- argutite (germanium oxide), Sb incorporated on the Ge sublattice, defects of charge +1, no scattering by free electrons or holes, mean over crystal directions: HSE06 (partly with r2SCAN force constants) + T-matrix and Boltzmann transport (remark: the same calculation in r2SCAN missed its lab check on dopants that give free carriers; the defect's scattering is probably a little low) defect density required to reduce the lattice thermal conductivity by 10% at 300 K 1.2e+20 cm^-3
- a-In-Zn-O (cation ratio In:Zn = 1:2), In atom (bonded to 5 O; 3.86 Å from the defect) at an O vacancy (charge 0; the missing O was bonded to 2 In and 2 Zn; nearest metals In at 2.0 Å, Zn at 2.0 Å, Zn at 2.1 Å, In at 2.4 Å and Zn at 3.4 Å): DFT-r2SCAN (remark: not checked against measurements; a learned potential made the glass; it may ionize in a larger cell; with the core hole its sign may differ) initial-state In 1s binding energy relative to the average for indium in the defect-free film 0.16 eV, initial-state ΔBE(In 1s) vs. the same atom without the defect 0.01 eV
- gaseous WO(NMe2)2⁺, doublet, cation of: bis(dimethylamido)oxotungsten: ωB97X-D3(BJ) Hirshfeld charge of the tungsten atom 0.83 e, Hirshfeld charge of the oxygen atom -0.27 e, Hirshfeld fragment charge of each dimethylamide ligand 0.22 e, Hirshfeld spin population on the W atom 1.04, Hirshfeld spin population on the O atom -0.01, spin population on each dimethylamido group from Hirshfeld partitioning -0.01
- wurtzite AlN (P63mc), Li on Al's site next to O on N's site, in its lowest form at each charge: DFT-r2SCAN (remark: not checked against measurements) (0/−) CTL above the VBM 0.80 eV, d(E$_{T}$ − E$_{V}$)/dp, 0/-1 level 0 meV/GPa, linear pressure coefficient of E$_{CBM}$ − ε(0/-1) 42 meV/GPa
- amorphous In-Ga-Zn-O (In:Ga:Zn = 3:1:2), O atom (bonded to 3 In and 1 Zn; 2.72 Å from the defect) at interstitial H (charge -1; as a hydroxyl; nearest metals Zn at 2.4 Å, Zn at 2.4 Å, Zn at 2.5 Å, In at 2.8 Å and In at 2.9 Å): DFT-r2SCAN (remark: not checked against measurements; a learned potential made the glass; metals trap two of the electrons, and in HSE06 such forms are almost never as stable as charge +1; without the cell's charged background, about 0.2 eV higher per unit of positive charge; with the core hole its sign may differ) initial-state O 1s binding energy relative to the average for oxygen in the defect-free film 0.07 eV, initial-state ΔBE(O 1s) vs. the same atom without the defect -0.31 eV
- the gas-phase dissociative electron attachment e⁻ + AlH2(NEtMe) → AlH(NEtMe) + H⁻: CCSD(T)//ωB97X-D3(BJ) (remark: not checked against measurements) 0 K thermochemical limit for the reaction 2.94 eV
- reaction RuH$_{2}$(PF$_{3}$)$_{4}$(g) + e⁻ → RuH$_{2}$(PF$_{3}$)$_{3}$⁻(g) + PF$_{3}$(g): r2SCAN-D4//ωB97X-D3(BJ) (remark: not checked against measurements) 0 K thermochemical limit for the reaction -0.37 eV
- amorphous In-Ga-Zn-O (In:Ga:Zn = 1:1:2), O atom (of a hydroxyl; neighbours Ga at 1.95 Å (which has 4 O), Zn at 2.01 Å (4 O), In at 2.35 Å (5 O); H at 0.981 Å; 0.98 Å from the defect) at interstitial H (charge +1; as a hydroxyl; nearest metals Ga at 2.5 Å, Zn at 2.6 Å, Zn at 2.6 Å, Ga at 2.7 Å and In at 2.7 Å): DFT-r2SCAN (remark: such values missed their lab check; a learned potential made the glass) nuclear quadrupole coupling constant C_Q of ¹⁷O -5.67 MHz, asymmetry parameter η of the electric field gradient tensor 0.36
- amorphous In-Ga-Zn-O (In:Ga:Zn = 5:1:3), O atom (of a hydroxyl; neighbours In at 2.18 Å (which has 6 O), In at 2.20 Å (5 O), Zn at 2.33 Å (5 O); H at 0.983 Å; 0.98 Å from the defect) at interstitial H (charge +1; as a hydroxyl; nearest metals In at 2.5 Å, In at 2.7 Å, Zn at 2.8 Å, In at 2.9 Å and In at 3.0 Å): LAK with a full core hole on r2SCAN geometries (remark: such values missed their lab check; a learned potential made the glass) oxygen K-edge absorption threshold shift ΔE relative to the same atom in the absence of the defect 1.99 eV, ΔE$_{centroid}$ (O K-edge XAS, relative to the same atom without the defect) 0.97 eV
- alpha-Al2O3 (R-3c), interstitial C, charge +4, no free-carrier scattering, averaged over directions: PBEsol (partly with r2SCAN force constants) + T-matrix and Boltzmann transport (remark: the same calculation in r2SCAN missed its lab check on dopants that give free carriers; the defect's scattering is probably a little low) defect density required to reduce the lattice thermal conductivity by 10% at 300 K 2.7e+19 cm^-3, defect density required to reduce the lattice thermal conductivity by 50% at 300 K 5.2e+20 cm^-3
- amorphous In-Ga-Zn-O (In:Ga:Zn = 2:3:1), Ga atom (bonded to 5 O at 1.88 to 2.03 Å), quenched structure 1, no defects: r2SCAN with semicore states (remark: such values missed their lab check; a learned potential made the glass; the sign means little, as η is near 1) ⁷¹Ga NMR quadrupolar coupling parameter C_Q 11.9 MHz
- SiF surface species on a Mo$_{3}$Si(110) slab with silicon termination: RPBE//rev-vdW-DF2 (remark: the same calculation in rev-vdW-DF2 missed its lab check) formation energy taking HF(g), SiH$_{4}$(g) and H$_{2}$(g) as reference states -1.29 eV